DFT results

[PBEsol] MnAg3Se4 (I-42m), (100) surface, 8.8 Å film: magnetization M = 0.26 μB/atom
[r2SCAN] Zr2Ru3PdSi3 (Amm2): formation energy from the elements = -0.80 eV atom⁻¹
[rVV10] aluminum selenide (Al2Se3) (P3m1, trigonal), ultrathin sheet, 1-layer-thick film: conduction-band effective mass = 0.34 mₑ
[PBEsol] La3Pt2In3(10-10) (P-62m, hexagonal), film thickness 13.5 Å: workfunction = 2.90 eV